First-principles data

transition-state theory on rev-vdW-DF2//r²SCAN+rVV10 predicts that the reaction Hf(NMe2)4 → HfC8H24N4(H)* (in which the surface's O-H bond parts, with what it took from the surface in brackets; Hf(NMe2)4 = tetrakis(dimethylamido)hafnium) at a full inhibitor layer of trichloro(propyl)silane (bound by Si(nPr)Cl3 + H* → SiC3H7Cl2* + HCl; 2.5 per nm²) on OH-terminated amorphous HfO2 (6.7 OH nm⁻²) (1.19 nm² supercell, gas pressure 10 Pa) (remark: not checked against measurements; one patch of a glass that a learned potential made; the product can fall back, so it assumes a further step that takes 1 s; with estimated vibrations) has a log10 of the site-normalized net reaction rate in s⁻¹ at 150 °C, with competing channels neglected of -17.0, a log10 of the site-normalized net reaction rate in s⁻¹ at 250 °C, with competing channels neglected of -17.7 and a log10 of the site-normalized net reaction rate in s⁻¹ at 350 °C, with competing channels neglected of -18.2.
transition-state theory on r²SCAN+rVV10 predicts that the reaction RuO4 → RuO3* + O* at a full inhibitor layer of CF3COOH (bound by CF3COOH → C2O2F3* + ½ H2; 6.3 per nm²) on clean Ru(0001) surface (1.57 nm² supercell, gas pressure 10 Pa) (remark: not checked against measurements; from a constrained structure, not a true saddle; the inhibitors move aside, over an unknown barrier; the rate leaves out the wait in a deeper state, so may be far too fast; the top may be a constrained point on the way into the layer; with estimated vibrations) has a log10 of the site-normalized net reaction rate in s⁻¹ at 150 °C, with competing channels neglected of -27.9, a log10 of the site-normalized net reaction rate in s⁻¹ at 250 °C, with competing channels neglected of -22.5 and a log10 of the site-normalized net reaction rate in s⁻¹ at 350 °C, with competing channels neglected of -18.7.
transition-state theory on rev-vdW-DF2//r²SCAN+rVV10 gives the reaction TiCl4 → TiCl4* (between the inhibitors) at a full inhibitor layer of acetylacetone (enol) (bound by Hacac → C5H7O2* + ½ H2; 3.4 per nm²), less one molecule per cell, on bare TiN(100) (1.78 nm² cell, gas at 10 Pa) (remark: not checked against measurements; from a constrained structure, not a true saddle; the adsorbed precursor is ionized, so this holds only at about one per cell; the product can fall back, so it assumes a further step that takes 1 s; the top may be a constrained point on the way into the layer; with estimated vibrations) a log10 of the site-normalized net reaction rate in s⁻¹ at 150 °C, with competing channels neglected of 3.4, a log10 of the site-normalized net reaction rate in s⁻¹ at 250 °C, with competing channels neglected of 0.3 and a log10 of the site-normalized net reaction rate in s⁻¹ at 350 °C, with competing channels neglected of -1.8.
transition-state theory on r²SCAN+rVV10 predicts that the reaction N-H* + Ru(EtCp)2 → N-Ru(EtCp)* + EtCpH (Ru(EtCp)2 = bis(ethylcyclopentadienyl)ruthenium) at a full inhibitor layer of acetylacetone (enol) (bound by Hacac + NH2* → C5H7O2* + NH3; 3.4 per nm²) on amorphous Si3N4 surface with 4.3 NH2 nm⁻² and 4.3 NH nm⁻² (1.16 nm² supercell, gas pressure 10 Pa) (remark: not checked against measurements; from a constrained structure, not a true saddle; its edge-sharing tetrahedra may be unusually reactive; one patch of a glass that a learned potential made; the final products' energy is unknown; the slab has a lower form; with estimated vibrations) has a log10 of the site-normalized net reaction rate in s⁻¹ at 150 °C, with competing channels neglected of -68.8, a log10 of the site-normalized net reaction rate in s⁻¹ at 250 °C, with competing channels neglected of -56.0 and a log10 of the site-normalized net reaction rate in s⁻¹ at 350 °C, with competing channels neglected of -47.2.
transition-state theory on optB88-vdW//r²SCAN+rVV10 predicts that the reaction MoCl5 → MoCl4* + Cl* at a full inhibitor layer of acetylacetone (enol) (bound by Hacac → C5H7O2* + ½ H2; 2.7 per nm²), less one molecule per cell, on clean Co(0001) surface (1.47 nm² supercell, gas pressure 10 Pa) (remark: not checked against measurements; the product can fall back, so it assumes a further step that takes 1 s; with estimated vibrations) has a log10 of the site-normalized net reaction rate in s⁻¹ at 250 °C, with competing channels neglected of -9.1, a log10 of the site-normalized net reaction rate in s⁻¹ at 400 °C, with competing channels neglected of -7.1 and a log10 of the site-normalized net reaction rate in s⁻¹ at 550 °C, with competing channels neglected of -5.8.
transition-state theory on rev-vdW-DF2//r²SCAN+rVV10 gives the reaction O-H* + Ru(tmm)(CO)3 → O-Ru(CO)3(tmm·H)* (Ru(tmm)(CO)3 = tricarbonyl(trimethylenemethane)ruthenium) at a full inhibitor layer of pivalic acid (bound by tBuCOOH + OH* → C5H9O2* + H2O; 2.8 per nm²) on OH-terminated amorphous SiO2 (4.1 OH nm⁻²) (1.45 nm² supercell, gas pressure 10 Pa) (remark: not checked against measurements; one patch of a glass that a learned potential made; the product can fall back, so it assumes a further step that takes 1 s; the slab has a lower form; with estimated vibrations) a log10 of the site-normalized net reaction rate in s⁻¹ at 150 °C, with competing channels neglected of -23.3, a log10 of the site-normalized net reaction rate in s⁻¹ at 250 °C, with competing channels neglected of -21.5 and a log10 of the site-normalized net reaction rate in s⁻¹ at 350 °C, with competing channels neglected of -20.3.
transition-state theory on r²SCAN+rVV10 gives the reaction [C4H9O3P]H* + Hf(NMe2)4 → [C4H9O3P]Hf(NMe2)3* + HNMe2 (Hf(NMe2)4 = tetrakis(dimethylamido)hafnium) at a full inhibitor layer of butylphosphonic acid (bound by BuPO3H2 + OH* → PC4H10O3* + H2O; 5.4 per nm²) on amorphous Al2O3 with 7.2 OH per nm² (1.11 nm² cell, gas at 10 Pa) (remark: not checked against measurements; a chelated product may be lower; a product has no bond to the surface, and might desorb; from a constrained structure, not a true saddle; one patch of a glass that a learned potential made; other bonds change too; the reference layer relaxed to a lower form; the slab has a lower form; the top may be a constrained point on the way into the layer; with estimated vibrations) a log10 of the site-normalized net reaction rate in s⁻¹ at 150 °C, with competing channels neglected of -11.3, a log10 of the site-normalized net reaction rate in s⁻¹ at 250 °C, with competing channels neglected of -10.2 and a log10 of the site-normalized net reaction rate in s⁻¹ at 350 °C, with competing channels neglected of -9.4.
transition-state theory on optB88-vdW//r²SCAN+rVV10 gives the reaction O-[C3H9Si]* + MoO2Cl2 → O-MoO2Cl* + [C3H9Si]Cl at a full inhibitor layer of (dimethylamino)trimethylsilane (bound by SiMe3(NMe2) + H* → SiC3H9* + C2H7N; 3.0 per nm²) on hydroxylated monoclinic ZrO2(-111), with 4.5 bridging OH per nm² (1.33 nm² cell, gas at 10 Pa) (remark: not checked against measurements; from a constrained structure, not a true saddle; the top may be a constrained point on the way into the layer; with estimated vibrations) a log10 of the site-normalized net reaction rate in s⁻¹ at 250 °C, with competing channels neglected of -8.7, a log10 of the site-normalized net reaction rate in s⁻¹ at 400 °C, with competing channels neglected of -7.1 and a log10 of the site-normalized net reaction rate in s⁻¹ at 550 °C, with competing channels neglected of -6.0.
transition-state theory on optB88-vdW//r²SCAN+rVV10 predicts that the reaction Hf(MeCp)2Me(OMe) → Hf(MeCp)2(OMe)* + Me* (Hf(MeCp)2Me(OMe) = methoxo(methyl)bis(methylcyclopentadienyl)hafnium) at a full inhibitor layer of ethanol (bound by EtOH → C2H5O* + ½ H2; 6.7 per nm²), less one molecule per cell, on bare W(110) (1.48 nm² cell, gas at 10 Pa) (remark: not checked against measurements; a product has no bond to the surface, and might desorb; an unconfirmed saddle; the reference layer relaxed to a lower form; with estimated vibrations) has a log10 of the site-normalized net reaction rate in s⁻¹ at 150 °C, with competing channels neglected of -20.5, a log10 of the site-normalized net reaction rate in s⁻¹ at 250 °C, with competing channels neglected of -18.2 and a log10 of the site-normalized net reaction rate in s⁻¹ at 350 °C, with competing channels neglected of -18.0.
transition-state theory on HSE06-D3(BJ)//r²SCAN+rVV10 predicts that the reaction [C6H5N]H* + Ru(EtCp)2 → [C6H5N]Ru(EtCp)* + EtCpH (Ru(EtCp)2 = bis(ethylcyclopentadienyl)ruthenium) at a full inhibitor layer of aniline (bound by aniline + OH* → C6H6N* + H2O; 3.9 per nm²), less one molecule per cell, on OH-terminated amorphous Ta2O5 (4.7 OH nm⁻²) (1.27 nm² supercell, gas pressure 10 Pa) (remark: not checked against measurements; crowded by its periodic images; one patch of a glass that a learned potential made; the slab has a lower form; with estimated vibrations) has a log10 of the site-normalized net reaction rate in s⁻¹ at 150 °C, with competing channels neglected of -28.9, a log10 of the site-normalized net reaction rate in s⁻¹ at 250 °C, with competing channels neglected of -23.8 and a log10 of the site-normalized net reaction rate in s⁻¹ at 350 °C, with competing channels neglected of -20.4.
transition-state theory on optB88-vdW//r²SCAN+rVV10 gives the reaction [C4H11O3P]* + Ru(tmm)(CO)3 → [C4H11O3P]Ru(tmm)(CO)2* + CO (Ru(tmm)(CO)3 = tricarbonyl(trimethylenemethane)ruthenium) at a full inhibitor layer of butylphosphonic acid (bound by BuPO3H2 + OH* → PC4H10O3* + H2O; 3.4 per nm²) on OH-terminated amorphous TiO2 (4.1 OH nm⁻²) (1.46 nm² supercell, gas pressure 10 Pa) (remark: not checked against measurements; an unconfirmed saddle; one patch of a glass that a learned potential made; the separated products may be too high; with estimated vibrations) a log10 of the site-normalized net reaction rate in s⁻¹ at 150 °C, with competing channels neglected of -10.1, a log10 of the site-normalized net reaction rate in s⁻¹ at 250 °C, with competing channels neglected of -8.3 and a log10 of the site-normalized net reaction rate in s⁻¹ at 350 °C, with competing channels neglected of -7.1.
transition-state theory on rev-vdW-DF2//r²SCAN+rVV10 gives the reaction OH* + EtOH → OEt* + H2O (EtOH = ethanol) on amorphous WO3 with 4.1 OH per nm² (a model of tungsten's native oxide) (1.46 nm² cell, gas at 10 Pa) (remark: this method missed its lab check on sticking probabilities; one patch of a glass that a learned potential made) a log10 of the site-normalized net reaction rate in s⁻¹ at 150 °C, with competing channels neglected of -6.4, a log10 of the site-normalized net reaction rate in s⁻¹ at 250 °C, with competing channels neglected of -5.3, a log10 of the site-normalized net reaction rate in s⁻¹ at 350 °C, with competing channels neglected of -4.5 and a log10 of the site-normalized net reaction rate in s⁻¹ at 450 °C, with competing channels neglected of -3.9.